DFT results

Crystal; System; Method; non-local dispersion part of the adsorption energy [eV]
SiH₄ adsorbed on the clean Rh(111) surface; coverage 1.01 per nm², reacted: split into SiH (on Rh) and 3 × H (on Rh), 3 Si-H bonds opened; r2SCAN+rVV10; -0.34